DFT results

r²SCAN ΔSCF on r²SCAN+rVV10 geometries run on hydroxyl-covered monoclinic HfO2(-111) with OH densities of 2.3 nm⁻² (terminal) and 2.3 nm⁻² (bridging), C atom (in C5O5W; bonded to O and W; C-O 1.15 Å, C-W 1.97 Å) of the adsorbed product of the step W(CO)6 → W(CO)5* + CO, coverage 0.76 per nm² (remark: its lab check passed, but had no case like this; the product may have lower forms) finished: C 1s BE (vs. E_vac of the adsorbate-free surface, one-point calibration to experiment) = 291.44 eV